First-principles data

According to DFT (PBEsol), LiAgFeNi3O8 (R3m) (remark: doubtful: the cell and its end members may not have kept one structure) has an energy relative to the composition-weighted average of Li2FeNi3O8 and Ag2FeNi3O8 in their R-3m forms of 13.93 meV atom⁻¹.